Simulation summary

Task: estimate the r²SCAN on r²SCAN+rVV10 geometries result for one CO2 molecule in amorphous SiO₂ network (lowest-energy solute site in one amorphous cell, centred 2.8 Å from the nearest atom of the solute-free host, minimum solute–host separation r(C–O) = 2.84 Å) (remark: not checked against measurements; a learned potential made the glass).
Answer: E_sol (vs. free gas, < 0 if bound) -0.16 eV

Q: What does optB86b-vdW on r²SCAN geometries give for Pt on N's site in Ti2N (space group P42/mnm) (remark: not checked against measurements)?
A: The Pt impurity formation energy, referenced to bulk Pt and N₂ is 6.66 eV.

Task: estimate the r²SCAN+rVV10 on r²SCAN geometries result for an extra indium atom in sp² amorphous BN (q = +1, midgap Fermi level, mean over the most stable site in each supercell) (remark: not checked against measurements; the glass is a bond-switching model; the glass settled further in some cells).
Answer: solution energy with respect to elemental bulk In 0.24 eV and solution energy relative to an isolated In atom -2.40 eV

Task: estimate the DFT (r2SCAN) result for sulfur trapped by the aluminum vacancy in Al1 Ir1 (space group Pm-3m, #221) (6 Ir and 2 Al around the S atom, energy to form the vacancy counted, S₂ gas as the S source, removed Al placed in a pure Al reservoir) (remark: not checked against measurements; the real crystal is probably full of vacancies, unlike this ideal one).
Answer: E_sol (no ZPE) 4.41 eV and dissolution energy including zero-point vibrational energy 4.43 eV

Task: estimate the optB86b-vdW on r²SCAN geometries result for nickel incorporated on the nitrogen sublattice in N1 Ti1 (space group Fm-3m, #225) (remark: not checked against measurements).
Answer: Ni impurity formation energy, referenced to bulk Ni and N₂ 5.32 eV

Task: estimate the DD-PBE0 on r²SCAN geometries result for an extra Mo atom in borosilicate glass with four B to 15 Si (q = +2, midgap Fermi level, mean over the most stable site in each supercell) (remark: not checked against measurements; the glass is a bond-switching model).
Answer: solution energy relative to an isolated Mo atom -1.20 eV

Q: What does PBEsol on r²SCAN geometries give for zinc incorporated on the tungsten sublattice in N1 W1 (space group Pm-3m, #221) (remark: not checked against measurements)?
A: The Zn impurity formation energy, referenced to bulk Zn and bulk W is 2.85 eV.

Task: estimate the PBEsol on rescaled r²SCAN geometries result for the boron interstitial in Cu (space group Fm-3m, #225) (B in its ground-state site, adjacent to 6 Cu, reference state: alpha-rhombohedral boron) (remark: the same calculation in r2SCAN missed its lab check on heats of solution).
Answer: E_sol (no ZPE) 1.71 eV

Task: estimate the DFT (r2SCAN) result for Co on C's site in Ti3SiC2 (space group P63/mmc) (remark: not checked against measurements).
Answer: Co impurity formation energy, referenced to bulk Co and diamond 4.71 eV

Task: estimate the r²SCAN+rVV10 on rescaled r²SCAN geometries result for N trapped at a vacancy of Sc in Al3Sc (space group Pm-3m) (N next to 4 Al and 1 Sc, including the vacancy's formation, N taken from NH3 with release of H2, removed Sc referred to the pure element) (remark: not checked against measurements).
Answer: E_sol (no ZPE) 2.51 eV and impurity solution energy after r2SCAN zero-point correction 2.08 eV

Q: What does optB86b-vdW on r²SCAN geometries give for W on Ta's site in Ta2N (space group P-31m) (remark: not checked against measurements)?
A: The W impurity formation energy, referenced to bulk W and bulk Ta is 1.27 eV.

Task: estimate the DFT (r2SCAN) result for the sodium interstitial in Al1 N2 Ti1 (space group I4₁/amd, #141) (atomically ordered alloy) (remark: not checked against measurements; a lower, disordered structure isn't counted; it pushes an atom of Al off its site).
Answer: Na defect formation energy (reference: elemental bulk Na) 9.32 eV

Q: What does DFT (r2SCAN) give for interstitial Mo in amorphous Ru₈₀P₂₀ (inserted into the largest voids, then relaxed, average over sites) (remark: not checked against measurements; a learned potential made the glass)?
A: The solution energy with respect to elemental bulk Mo is 0.32 eV and the saddle-point solution energy of the lowest-barrier hop vs. bulk Mo is 1.79 eV.

Task: estimate the DFT (r2SCAN) result for Au on Mo's site in Mo2N (space group I41/amd) (remark: not checked against measurements; the host's order may not be its lowest; the perfect host can distort, which makes this less sure; may not be converged with the cell's size).
Answer: Au impurity formation energy, referenced to bulk Au and bulk Mo 1.67 eV

Q: What does optB86b-vdW on r²SCAN geometries give for magnesium incorporated on the cobalt sublattice in Co1 Si2 (space group Fm-3m, #225) (remark: not checked against measurements)?
A: The Mg impurity formation energy, referenced to bulk Mg and bulk Co is 3.61 eV.

Task: estimate the optB86b-vdW on r²SCAN geometries result for the molybdenum interstitial in C1 N1 Ti2 (space group I4₁/amd, #141) (atomically ordered alloy) (remark: not checked against measurements).
Answer: Mo defect formation energy (reference: elemental bulk Mo) 9.62 eV

Task: estimate the DFT (r2SCAN) result for chlorine trapped by the zirconium vacancy in N1 Zr1 (space group Fm-3m, #225) (Cl neighbouring 6 N and 4 Zr, vacancy creation included, Cl from HCl precursor giving off H₂, Zr removed to its elemental phase) (remark: not checked against measurements).
Answer: E_sol (no ZPE) 6.43 eV and dissolution energy including zero-point vibrational energy 6.43 eV

Task: estimate the PBEsol on rescaled r²SCAN geometries result for the fluorine interstitial in Al1 Co1 (space group Pm-3m, #221) (most stable position, F coordination: 2 Al + 2 Co, F precursor: HF, by-product: H₂) (remark: not checked against measurements; run without spin, though r2SCAN would give the crystal moments).
Answer: E_sol (no ZPE) 4.09 eV and impurity solution energy after r2SCAN zero-point correction 4.05 eV

Task: estimate the RPBE on r²SCAN geometries result for interstitial Al in amorphous Ni₅₀Ta₅₀ (inserted into the largest voids, then relaxed, average over sites) (remark: not checked against measurements; a learned potential made the glass).
Answer: solution energy with respect to elemental bulk Al -0.02 eV and saddle-point solution energy of the lowest-barrier hop vs. bulk Al 1.04 eV

Q: What does DD-PBE0 on r²SCAN geometries give for interstitial Al in amorphous MgAl₂O₄ (q = +1, midgap Fermi level, mean over the most stable site in each supercell) (remark: not checked against measurements; a learned potential made the glass)?
A: The solution energy relative to an isolated Al atom is -3.21 eV.

Task: estimate the DFT (r2SCAN) result for indium incorporated on the copper sublattice in Al2 Cu1 (space group I4/mcm, #140) (remark: not checked against measurements).
Answer: In impurity formation energy, referenced to bulk In and bulk Cu 2.09 eV

Task: estimate the PBEsol on r²SCAN geometries result for tantalum incorporated on the tungsten sublattice in Si2 W1 (space group I4/mmm, #139) (Δμ_i ≤ 0 and vacancy E_f ≥ 0 as the only bounds on the rich limits, no limits from other compounds) (remark: not checked against measurements; may not be converged with the cell's size).
Answer: solution energy of Ta under W-rich conditions, relative to bulk Ta -0.24 eV and solution energy of Ta under Si-rich conditions, relative to bulk Ta -1.57 eV

Q: What does r²SCAN+rVV10 on r²SCAN geometries give for one extra Cu atom in porous carbon-doped silicon oxide (SiCOH) with two methyl groups for each three Si (q = +2, midgap Fermi level, mean over the most stable site in each supercell) (remark: not checked against measurements; the glass is a bond-switching model)?
A: The solution energy with respect to elemental bulk Cu is 5.66 eV and the solution energy relative to an isolated Cu atom is 1.52 eV.

Q: What does PBEsol on rescaled r²SCAN geometries give for B trapped at a vacancy of Ti in TiSi (space group Pnma) (B next to 3 Si and 6 Ti, host Si displaced off the lattice sites, including the vacancy's formation, B taken from α-rhombohedral B, removed Ti referred to the pure element) (remark: not checked against measurements)?
A: The E_sol (no ZPE) is 3.36 eV.

Q: What does DFT (r2SCAN) give for the copper interstitial in C1 Ta2 (space group P-3m1, #164) (remark: not checked against measurements)?
A: The Cu defect formation energy (reference: elemental bulk Cu) is 4.30 eV.

Q: What does r²SCAN on r²SCAN+rVV10 geometries give for one N2 molecule in amorphous HfSiO4 (at one cell's lowest site, centred 3.1 Å from the nearest atom of the undisturbed glass, closest contact N to Hf 2.71 Å) (remark: not checked against measurements; a learned potential made the glass; bonds of the glass change)?
A: The E_sol (vs. free gas, < 0 if bound) is -0.19 eV.

Task: estimate the rev-vdW-DF2 on r²SCAN+rVV10 geometries result for one HCl molecule in amorphous Si-O-C network in which 9% of the atoms are C and none are H (model stoichiometry Si₄₂C₁₀O₆₄) (lowest-energy solute site in one amorphous cell, centred 3.31 Å from the nearest atom of the solute-free host, minimum solute–host separation r(H–O) = 2.15 Å) (remark: not checked against measurements; the glass is a bond-switching model; for the intact gas, which may also react with the glass).
Answer: E_sol (vs. free gas, < 0 if bound) -0.43 eV

Task: estimate the HSE06 on r²SCAN geometries result for interstitial Mo in amorphous La₂O₃ (q = +6, midgap Fermi level, mean over the most stable site in each supercell) (remark: not checked against measurements; a learned potential made the glass; the glass settled further in some cells; this method may prefer other sites).
Answer: solution energy relative to an isolated Mo atom -5.68 eV

Q: What does PBE0-D3(BJ) on r²SCAN+rVV10 geometries give for one H2O molecule in amorphous ZrO₂ network (lowest-energy solute site in one amorphous cell, centred 1.95 Å from the nearest atom of the solute-free host, minimum solute–host separation r(H–O) = 1.36 Å) (remark: not checked against measurements; a learned potential made the glass; bonds of the glass change; for the intact gas, which may also react with the glass)?
A: The E_sol (vs. free gas, < 0 if bound) is -0.40 eV.

Task: estimate the r²SCAN+rVV10 on rescaled r²SCAN geometries result for chlorine trapped by the aluminum vacancy in Al1 Ru1 (space group Pm-3m, #221) (Cl neighbouring 8 Ru and 6 Al, vacancy creation included, Cl from HCl precursor giving off H₂, Al removed to its elemental phase) (remark: not checked against measurements).
Answer: E_sol (no ZPE) 5.08 eV and impurity solution energy after r2SCAN zero-point correction 5.06 eV

Task: estimate the PBEsol on r²SCAN geometries result for the copper interstitial in Ti (space group P6₃/mmc, #194) (remark: not checked against measurements; it pushes an atom of Ti off its site).
Answer: Cu defect formation energy (reference: elemental bulk Cu) 1.89 eV

Q: What does PBEsol on rescaled r²SCAN geometries give for the nitrogen interstitial in Hf (space group P6₃/mmc, #194) (N absorbed from N₂ gas into its preferred site, coordinated to 6 Hf) (remark: the same calculation in r2SCAN missed its lab check on heats of solution)?
A: The E_sol (no ZPE) is -4.13 eV and the impurity solution energy after r2SCAN zero-point correction is -4.11 eV.